r2SCAN+rVV10 predicts that BaNb7O9(001) [P4/mmm] on top of AgGaS2(101) [I-42d] (remark: this method failed a lab check: work of separation) has an ideal work of separation of 0.83 J m⁻².
r2SCAN+rVV10 gives P-6m2 WN(0001) on Pm-3m FeNi3(111) an ideal work of separation of 5.67 J m⁻², a shortest distance across the interface of 2.38 Å and a V_CPD of 0.11 eV.
r2SCAN+rVV10 predicts that Fm-3m PbS(100) on Imma SiB3(010) has an ideal work of separation of 1.42 J m⁻², a shortest distance across the interface of 1.94 Å and a potential step due to the interface dipole of -1.28 eV.
r2SCAN+rVV10 gives AgInSe2(101) [I-42d] on top of MgF2(110) [P4_2/mnm] an ideal work of separation of 0.59 J m⁻², a shortest distance across the interface of 2.29 Å and a potential step due to the interface dipole of 0.16 eV.
r2SCAN+rVV10 predicts that YSi2(10-11) [P6/mmm] on top of TaRu(111) [P4/mmm] has an ideal work of separation of 3.85 J m⁻², a shortest distance across the interface of 2.34 Å and a V_CPD of -0.46 eV.
r2SCAN+rVV10 gives P63/mmc Pt2B(0001) on Pm-3m ScPt3(111) an ideal work of separation of 3.84 J m⁻², a shortest distance across the interface of 2.86 Å and a V_CPD of 0.40 eV.
r2SCAN+rVV10 predicts that Ta(110) on spinel-structured ZnGa2O4(001) (remark: this method failed its lab check) has an ideal work of separation of 2.12 J m⁻², an interfacial work of adhesion (bounded above by 2γ of the metal) of 2.12 J m⁻² and an angle of contact of 105 °.
r2SCAN+rVV10 gives P-3m1 Ge2As2Te5(0001) on Pca21 HfO2(100) an ideal work of separation of 0.38 J m⁻², a shortest distance across the interface of 3.08 Å and a potential step due to the interface dipole of -0.46 eV.
r2SCAN+rVV10 gives Pt(001) on TiAl-terminated antiperovskite-structured Ti3AlN(001) (remark: this method failed its lab check) an ideal work of separation of 5.28 J m⁻², an interfacial work of adhesion (bounded above by 2γ of the metal) of 5.00 J m⁻² and an angle of contact of 0 °.
r2SCAN+rVV10 gives Nb5B6(010) [Cmmm] on top of RuO2(110) [P4_2/mnm] an ideal work of separation of 4.82 J m⁻², a shortest distance across the interface of 2.03 Å and a V_CPD of -1.19 eV.
r2SCAN+rVV10 gives Al(100) [Fm-3m] on top of In4Te3(010) [Pnnm] (remark: this method failed a lab check: work of separation) an ideal work of separation of 0.39 J m⁻².
r2SCAN+rVV10 predicts that Fe3Si(100) [Fm-3m] on top of Zr(0001) [P6_3/mmc] has an ideal work of separation of 4.34 J m⁻², a shortest distance across the interface of 2.60 Å and a V_CPD of 0.01 eV.
r2SCAN+rVV10 gives I4/mmm BaO2(110) on Cm ScAl3N4(010) [wurtzite (11-20)] an ideal work of separation of 1.10 J m⁻², a shortest distance across the interface of 1.84 Å and a potential step due to the interface dipole of -2.20 eV.
r2SCAN+rVV10 gives W(110) on orthorhombic perovskite-structured CaTiO3(100) (remark: this method failed a lab check: a work of adhesion's change between two substrates) an ideal work of separation of 2.03 J m⁻², an interfacial work of adhesion (bounded above by 2γ of the metal) of 2.03 J m⁻² and an angle of contact of 119 °.
r2SCAN+rVV10 gives MgCu2(110) [Fd-3m] on top of SiGe(110) [F-43m] (remark: this method failed a lab check: work of separation) an ideal work of separation of 2.53 J m⁻².
r2SCAN+rVV10 gives Sb2S3(100) [Pnma] on top of ZnGeP2(110) [I-42d] an ideal work of separation of 0.54 J m⁻², a shortest distance across the interface of 2.13 Å and a potential step due to the interface dipole of -0.44 eV.
r2SCAN+rVV10 gives Sb(0001) [R-3m] on top of CuBS2(103) [I-42d] (remark: this method failed a lab check: work of separation) an ideal work of separation of 0.41 J m⁻².
r2SCAN+rVV10 gives F-43m InSb(110) on P-4m2 HgCdTe2(100) [zincblende (110)], fit 2 a work of separation W_sep of 0.89 J m⁻², a minimum film–substrate interatomic distance of 2.78 Å and an interface dipole barrier of -0.06 eV.
r2SCAN+rVV10 predicts that R-3m RbLuS2(0001) on Pnma SrZnO2(001) has an ideal work of separation of 0.33 J m⁻², a shortest distance across the interface of 2.89 Å and a potential step due to the interface dipole of -1.60 eV.
r2SCAN+rVV10 predicts that Cu(001) on Al2O3(0001) (corundum type) (remark: this method failed a lab check: a work of adhesion's change between two substrates) has an ideal work of separation of 1.26 J m⁻², an interfacial work of adhesion (bounded above by 2γ of the metal) of 1.26 J m⁻² and an angle of contact of 112 °. When Cu on Al2O3 (α) is measured, the work of adhesion is 0.475 J/m² (solid metal, hydrogen atmosphere, high temperature, contact angle).
r2SCAN+rVV10 predicts that Ce(001) on CaF2(111) (fluorite structure) (remark: this method failed a lab check: a work of adhesion's change between two substrates) has an ideal work of separation of 0.62 J m⁻², an interfacial work of adhesion (bounded above by 2γ of the metal) of 0.62 J m⁻² and an angle of contact of 125 °.
r2SCAN+rVV10 predicts that TiSi(110) [Pnma] on top of BaSnO3(110) [Pm-3m] (remark: this method failed a lab check: work of separation) has an ideal work of separation of 2.33 J m⁻².
r2SCAN+rVV10 predicts that Pmmn Cu3Al(021) on Fm-3m Ir(110) has an ideal work of separation of 4.49 J m⁻², a shortest distance across the interface of 2.42 Å and a V_CPD of -0.37 eV.
r2SCAN+rVV10 predicts that InN(10-10) [P6_3mc] on top of TiP2S6(100) [Fdd2] has an ideal work of separation of 1.16 J m⁻², a shortest distance across the interface of 1.63 Å and a potential step due to the interface dipole of -0.76 eV.